Calculated properties

Task: estimate the r²SCAN ΔSCF on HSE06 geometries result for an O atom (bonded to 2 Si at 1.61 to 1.62 Å with an angle of 147°; 6.0 Å into the amorphous SiO2 from the interface) in a stack of SiO2/4H-SiC(1-100) stack (remark: atoms' shifts narrowly missed their lab check; one small model of the interface).
Answer: O 1s binding energy shift relative to the average inside the amorphous SiO2 0.04 eV

Q: What does r²SCAN ΔSCF on r²SCAN+rVV10 geometries give for an O atom (in C10H12HfLaO3; bonded to H, Hf and La) of the adsorbed product of the step Hf-O-H* + LaCp3 → Hf-O-La(C5H5)2* + CpH (earlier: HfCl4 binds at O-H and loses Cl as HCl, then H2O replaces the grafted group's Cl with OH, releasing HCl (three times)) on (101)-oriented α-cristobalite SiO2 with a single-silanol surface concentration of 4.9 × 10¹⁴ cm⁻² (surface concentration Γ = 0.61 nm⁻²) (remark: not checked against measurements; the product may have lower forms)?
A: The O 1s XPS peak shift in binding energy, referenced to O with 2 bonded H neighbours in H2O vapour is -1.71 eV, the O 1s binding-energy shift excluding final-state relaxation, relative to O coordinated to 2 H in gaseous H2O is 0.93 eV and the final-state effect on the O 1s core-electron binding energy shift from O bonded to 2 H in gaseous H2O is -2.64 eV.

Task: estimate the r²SCAN ΔSCF on r²SCAN+rVV10 geometries result for an O atom (in CH4AlO; bonded to H and Al; accepting an H bond from O) of the adsorbed product of the step O-AlMe2* + H2O → O-AlMe(OH)* + CH4 (earlier: AlMe3 monomer binds at O-H and loses Me as CH4) on amorphous InGaZnO4 bearing 6.9 OH groups per square nanometer (surface concentration Γ = 0.86 nm⁻²) (remark: not checked against measurements; one small patch, and a learned potential made the glass; the surface is metastable, as it has a lower form; the product may have lower forms).
Answer: O 1s XPS peak shift in binding energy, referenced to O with 2 bonded H neighbours in H2O vapour -4.26 eV, O 1s binding-energy shift excluding final-state relaxation, relative to O coordinated to 2 H in gaseous H2O -1.58 eV and final-state effect on the O 1s core-electron binding energy shift from O bonded to 2 H in gaseous H2O -2.68 eV

Task: estimate the LAK ΔSCF on r²SCAN geometries result for an O atom (of a hydroxyl; neighbours In at 2.20 Å (which has 5 O), In at 2.24 Å (6 O), In at 2.35 Å (6 O); H at 0.990 Å; 0.99 Å from the defect) at interstitial H (charge -1; as a hydroxyl; nearest metals In at 2.6 Å, In at 2.7 Å, In at 2.8 Å, In at 2.9 Å and In at 3.0 Å) in In2O3 in the amorphous state (remark: a learned potential made the glass; metals trap two of the electrons, and in HSE06 such forms are almost never as stable as charge +1; includes a lasting rearrangement of the glass; without the cell's charged background, about 0.2 eV higher per unit of positive charge).
Answer: O 1s core-level binding energy shift relative to the O average in the defect-free film 1.60 eV

Task: estimate the PBEsol ΔSCF on r²SCAN+rVV10 geometries result for an O atom (in C4H10AlO; bonded to C and Al, and to W of the surface) of reacted AlMe2(OiPr) (split into C4H10AlO (on W) and CH3 (on W)) on adsorbate-free W(110) (surface concentration Γ = 0.88 nm⁻²) (remark: not checked against measurements; other products may be lower).
Answer: core-level O 1s binding-energy shift (relative to O bonded to C and Al in gaseous AlMe2(OiPr), after adding the adsorbate-free surface's work function) -0.25 eV

Task: estimate the PBEsol ΔSCF on HSE06 geometries result for an O atom (bonded to 2 Al at 1.76 to 1.82 Å and 1 Ga at 1.96 Å; 0.9 Å into the amorphous Al2O3 from the interface) in a stack of amorphous Al2O3 film on amorphous InGaZnO4 (remark: atoms' shifts narrowly missed their lab check; one small model of the interface; the band offset between the layers probably has the wrong sign).
Answer: O 1s binding energy shift relative to the average inside the amorphous InGaZnO4 -0.05 eV, initial-state O 1s core-level shift with respect to the average line position inside the a-InGaZnO4 -1.08 eV and final-state part of the O 1s CLS (vs. a-InGaZnO4 interior mean) 1.03 eV

Task: estimate the LAK ΔSCF on r²SCAN geometries result for an O atom (neighbours Ga at 1.88 Å (which has 3 O), Ga at 1.96 Å (4 O), In at 2.24 Å (6 O), In at 2.43 Å (6 O); 2.19 Å from the defect) at an O vacancy holding one H (charge +1; as H on metal; the missing O was bonded to 2 Ga and 1 Zn; nearest metals Ga at 1.7 Å, Zn at 1.9 Å, Ga at 2.1 Å, Ga at 2.9 Å and In at 3.5 Å) in amorphous 1:3:2 indium-gallium-zinc oxide (remark: not checked against measurements; a learned potential made the glass; without the cell's charged background, about 0.2 eV higher per unit of positive charge).
Answer: O 1s core-level binding energy shift relative to the O average in the defect-free film 0.59 eV

Q: What does PBEsol ΔSCF on r²SCAN+rVV10 geometries give for an O atom (in C8H10O2Ru; bonded to C; one of 2 alike) of the adsorbed product of the step Ru(dmbd)(CO)3 → Ru(dmbd)(CO)2* + CO (dmbd = 2,3-dimethylbutadiene) on hydroxylated α-Al2O3(0001) (15.3 bridging OH/nm²) (surface concentration Γ = 0.73 nm⁻²) (remark: not checked against measurements; the product may have lower forms)?
A: The core-level O 1s binding-energy shift (relative to O bonded to C in gaseous Ru(dmbd)(CO)3) is -1.51 eV.

Task: estimate the r²SCAN ΔSCF result for substitutional As on the Ge site (As_Ge) in rutile germanium oxide (charge -1, atom: O with 2 Ge at 1.84 to 1.85 Å and 1 As at 2.03 Å, 2.0 Å from the defect) (remark: such values missed their lab check).
Answer: O 1s XPS chemical shift relative to the defect-free host -1.10 eV, initial-state contribution to the O 1s core-level shift relative to the perfect crystal -0.78 eV and final-state contribution to the O 1s core-level shift relative to the perfect crystal -0.32 eV

Q: What does PBEsol ΔSCF on HSE06 geometries give for an O atom (bonded to 2 Si at 1.61 to 1.64 Å with an angle of 147°; 2.6 Å into the amorphous SiO2 from the Si/SiO2 interface at the channel's lower face) in a stack of HfO2/SiO2/(001) Si heterostructure (remark: atoms' shifts narrowly missed their lab check; one small model of the interface)?
A: The O 1s BE shift (vs. mean line inside the a-SiO2 on top of the channel) is -0.02 eV, the initial-state contribution to the O 1s core-level shift relative to the mean line position inside the amorphous SiO2 on the upper face of the channel is 0.03 eV and the final-state shift ΔE_final(O 1s) from the mean line inside the a-SiO2 on the upper channel surface is -0.05 eV.

Q: What does PBEsol ΔSCF on r²SCAN geometries give for substitutional Mo on the Sn site (Mo_Sn) in rutile stannic oxide (#136) (charge +2, atom: O with 1 Mo at 1.92 Å and 2 Sn at 2.17 to 2.18 Å, 1.9 Å from the defect) (remark: such values missed their lab check)?
A: The O 1s XPS chemical shift relative to the defect-free host is 0.92 eV.

Q: What does HSE06 ΔSCF on r²SCAN geometries give for an O atom (neighbours Ga at 1.87 Å (which has 4 O), Zn at 1.98 Å (4 O), Zn at 1.99 Å (4 O), In at 2.54 Å (4 O); 3.35 Å from the defect) at an O vacancy (charge 0; the missing O was bonded to 2 In and 1 Ga; nearest metals Ga at 1.5 Å, In at 1.8 Å, In at 2.5 Å, Ga at 3.4 Å and Zn at 3.5 Å) in amorphous 3:1:2 indium-gallium-zinc oxide (remark: not checked against measurements; a learned potential made the glass)?
A: The O 1s core-level binding energy shift relative to the O average in the defect-free film is 0.38 eV.

Q: What does PBEsol ΔSCF on r²SCAN+rVV10 geometries give for an O atom (bonded to H and O, and to Mo of the surface; donating an H bond to O) of intact adsorbed H2O2 on Mo(110), with half a layer of O in threefold hollows (2×1) (coverage 0.89 per nm²) (remark: not checked against measurements; at best metastable, as a reacted form is lower)?
A: The O 1s core-electron binding energy shift (ΔCEBE) relative to O bonded to H and O in the free H2O2 molecule, corrected by adding the adsorbate-free surface's work function is -2.72 eV.

Task: estimate the HSE06 ΔSCF on r²SCAN geometries result for the Si–O complex (Si_Hf–O_i) in monoclinic hafnium dioxide (#14) (charge 0, on the O site with 4 Hf at 2.14 to 2.25 Å, atom: O with 3 Hf at 2.03 to 2.07 Å and 1 O at 2.28 Å, 2.3 Å from the defect) (remark: such values missed their lab check).
Answer: O 1s XPS chemical shift vs. the equivalent site in the defect-free crystal -0.80 eV and O 1s XPS chemical shift vs. the mean of all oxygen sites in the defect-free crystal -0.54 eV

Q: What does r²SCAN ΔSCF give for a hydroxyl's O at interstitial H (charge +1) in amorphous In-Ga-Zn oxide (In:Ga:Zn = 2:1:1) (remark: a learned potential made the glass; without the cell's charged background, about 0.2 eV higher per unit of positive charge; some sites aren't minima in HSE06; some sites include a lasting rearrangement of the glass)?
A: The O 1s core-level shift (CLS) averaged over 27 sites and referenced to the mean O binding energy in the defect-free film is 1.62 eV, the O 1s core-level binding energy shift relative to the O average in the defect-free film (minimum over 27 sites) is 0.95 eV, the XPS binding-energy shift of O 1s from the oxygen average in the defect-free film (highest value among 27 sites) is 2.35 eV, the mean O 1s binding-energy shift of the 6 sites coordinated by 2 In and 1 Zn, referenced to the mean for O in the defect-free film is 1.53 eV, the ΔEB(O 1s) relative to the O average in the defect-free film (mean of the 7 sites coordinated to 3 In) is 1.83 eV and the ΔEB(O 1s) relative to the O average in the defect-free film (mean of the 4 sites coordinated to 1 In, 1 Ga and 1 Zn) is 1.49 eV.

Task: estimate the LAK ΔSCF on r²SCAN geometries result for an O atom (bonded to 1 Ti at 1.83 Å and 2 Hf at 2.07 to 2.10 Å; 2.8 Å from the defect's centre; 1.8 Å into the amorphous HfO2 from the electrode's outer plane) at interstitial O (1.8 Å into the amorphous HfO2 from the electrode's outer plane) in a stack of amorphous HfO2 film with TiN(001) top and bottom electrodes and 5.2 × 10¹⁴ cm⁻² of extra oxygen (remark: atoms' shifts narrowly missed their lab check; one small model of the interface; the stack has a lower, rebuilt form; includes a wider rearrangement of the stack; atoms move off their sites; the shift's zero is unsure by a few tenths of an eV).
Answer: ΔEB(O 1s) relative to the mean EB 3 to 5.5 Å from the metal in amorphous HfO2 without the defect -0.40 eV